First-principles data

r²SCAN predicts that interstitial Ag in B-Nb2O5 (C2/c) has a net atomic charge of Ag from Bader analysis, defect charge state +5 of 1.58 e, a net atomic charge of Ag from Bader analysis, defect charge state +4 of 1.40 e, a net atomic charge of Ag from Bader analysis, defect charge state +2 of 1.00 e and a net atomic charge of Ag from Bader analysis, defect charge state +1 of 0.70 e.
LAK on r2SCAN geometries predicts that a Zn atom (with a share of the trapped electrons; neighbours O at 1.94, 1.97 and 2.35 Å; nearest metal Ga at 2.39 Å; 3.24 Å from the defect) at an O vacancy holding one H (charge -1; as H on metal; the missing O was bonded to 1 In and 3 Zn; nearest metals Zn at 2.0 Å, Zn at 2.2 Å, In at 2.2 Å, Zn at 2.4 Å and Zn at 3.2 Å) in amorphous 2:1:3 indium-gallium-zinc oxide (remark: such values missed their lab check; a learned potential made the glass; it may ionize in a larger cell; metals trap two of the electrons, and in HSE06 such forms are almost never as stable as charge +1) has a QCC C_Q for Zn-67 of 28.6 MHz and a quadrupole asymmetry parameter η of 0.63.
r2SCAN+rVV10 gives antipolar o-HfO2 (Pbca) with 3.12% of cation sites occupied by Si and 3.12% by Ce (unstressed, disorder represented by a single Hf30SiCeO64 quasirandom cell) (remark: not checked against measurements) an energy referenced to the polar Pca21 structure of -4.2 meV per formula unit.
r2SCAN ΔSCF on r2SCAN+rVV10 geometries gives a C atom (in CO; bonded to O, and to 3 Rh of the surface; one of 2 alike) of the adsorbed product of the step Co(C5H5)(CO)* → Co(C5H5)* + CO* (earlier: CoCp(CO)2 dissociates at its bond to CO) on adsorbate-free Rh(111) (adsorbed at an areal density of 1.01/nm²) (remark: not checked against measurements; may be in another magnetic state; the product may have lower forms) a C 1s binding energy shift vs. C bound to O and Co in gaseous CpCo(CO)2 (adsorbate-free surface's work function added) of -2.43 eV, an initial-state part of the C 1s shift (relative to C bonded to O and Co in gaseous CoCp(CO)2, after adding the adsorbate-free surface's work function) of 0.59 eV and a final-state (screening) part of the C 1s shift (relative to C bonded to O and Co in gaseous CoCp(CO)2, after adding the adsorbate-free surface's work function) of -3.02 eV.